Within r2SCAN, Zn2HgMgTeSe3 (Cm, #8) ((001) plane strained biaxially by -1.5%) is found to have a conduction-band effective mass of 0.13 m0.
Ir2EuSb2 (I4/mmm, #139) was studied in PBEsol, where its volume per atom equals 22 A^3/atom.
Within SCAN+rVV10, MnZr2S4 (Fd-3m, #227) (antiferromagnetic order between adjacent (001) planes) is found to have a magnetization M of 0.0 μB/atom.
Within r²SCAN+rVV10, Mo2SSe3 (P-1, #2) is found to have a density of 6.163 g cm⁻³, a mean NN distance of 2.470 Å, a lattice parameter along the a axis of 6.515 Å, a b-axis length of 6.762 Å and a c-axis lattice parameter of 7.180 Å.